First-principles data

formula, symmetry, theory, result
Ni3CoFe4B4, "Amm2, orthorhombic", SOGGA, density of states within about 0.4 eV of the Fermi level 0.760 states/eV per atom; spin polarisation near the Fermi level -27.54 %; largest spin moment on one atom 2.118 μB
NiH3, "Pm-3m, cubic", MACE-MPA-0 (machine-learned potential), volume 5 Å³/atom